{"formula": "Li2GeBr4", "sg": "Pnma", "xc": "r²SCAN+rVV10", "formation energy [eV/atom]": -1.2}
{"formula": "RbCu6P2", "sg": "P4/mmm", "xc": "r²SCAN+rVV10", "ρ_calc [g/cc]": 5.86, "energy relative to the most stable decomposition products [meV per atom]": 17, "cohesion energy [eV/atom]": 3.80, "density of states at the Fermi level [per eV per atom]": 0.33}
{"formula": "Ga6S7", "sg": "P-3m1", "case": "gap: own, wavelength: 1550, thickness: 500", "xc": "r²SCAN with independent particles and r²SCAN's gap", "polarization-dependent absorption edge shift [eV]": 0.08, "abs. coeff. (1550 nm) [per μm]": 0.00, "theoretical maximum solar cell efficiency for a film 500 nm thick [%]": 7.7, "ion-clamped dielectric constant within the independent-particle approximation (IPA)": 6.45}
{"formula": "B2 YbZn", "sg": "Pm-3m", "xc": "phonons alone in r²SCAN, at 300 K", "r2SCAN electron mean free path at 300 K [nm]": 11.4}
{"formula": "KFeSe2", "sg": "C2/c", "xc": "r²SCANh", "energy gap at the r²SCANh level [eV]": 1.90, "offset of the lowest direct bandgap above the fundamental bandgap with the r2SCANh hybrid functional [eV]": 0.16}
{"formula": "Na2MgGeS4", "sg": "Pc", "xc": "DD-RSH-CAM with spin-orbit coupling", "theoretical difference between the lowest direct and fundamental band gaps (E_dir − E_g) in DD-RSH-CAM [eV]": 0.00}
{"formula": "Be5Zn", "sg": "F-43m", "xc": "r²SCAN", "formation energy [eV/atom]": 0.1}
{"formula": "Ca2La2N3", "sg": "R-3m", "xc": "r²SCAN", "ρ_calc [g/cc]": 4.46, "energy relative to the most stable decomposition products [meV per atom]": 13, "cohesion energy [eV/atom]": 5.01, "density of states at the Fermi level [per eV per atom]": 0.13}